Calculated properties

Task: estimate the r2SCAN+rVV10//rev-vdW-DF2 result for Ta(CH3O)4* decomposition to Ta(CH3O)3* and CH3O* over the N-terminated (10-11) facet of epsilon-TaN (remark: the same calculation in rev-vdW-DF2 missed its lab check).
Answer: transition-state energy relative to the adsorbed reactant 0.72 eV

Task: estimate the r2SCAN result for cubic SrTiO3 (Pm-3m) containing 2.1×10²¹ cm⁻³ substitutional Zr on Ti sites (12.5% site fraction) (periodic array of neutral dopants, at the undoped r2SCAN lattice, site symmetry m-3m) (remark: not checked against measurements; forms that distort the whole host were lower).
Answer: mean bond distance between the zirconium atom and its first neighbours 2.023 Å, deviation of the zirconium position from the ideal site 0.00 Å and mean NN distance d_NN of the replaced atom (undoped host) 1.953 Å

Task: estimate the r2SCAN result for an ordered substitutional alloy with As occupying 1/8 of the N sites in AlN [P63mc] (wurtzite-type, modeled with an uncharged Al8N7As cell in space group P3m1) (remark: good to about 1 Å³).
Answer: solute-induced change in volume ΔV per atom of arsenic, referenced to the pure matrix 18.8 Å^3

Q: What does DD-PBE0 on HSE06 geometries give for Nb on Hf's site next to S on O's site in monoclinic HfO2 [P21/c] (charge -1, spin 1, on the O site with 3 Hf at a mean 2.08 Å, about C1 symmetry, nucleus: Hf with 6 O at 2.03 to 2.26 Å and 1 S at 2.53 Å, 3.48 Å from the atom with the most spin) (remark: hardly checked against measurements for such a metal; the isotropic part lacks core polarization)?
A: The ¹⁷⁷Hf Fermi contact hyperfine interaction is 14.0 MHz and the axial part (A∥ − A_iso)/2 of the ¹⁷⁷Hf hyperfine tensor is 0.43 MHz.